Compound & Symmetry & Functional & Remark & Energy of mixing from Ba2YTaO6 and Sr2YTaO6 in the I4/m structure [meV/atom] \\
\hline
BaSrYTaO$_6$ & I$\bar{4}$ & DFT-PBEsol & doubtful: the cell and its end members may not have kept one structure & 4.080 \\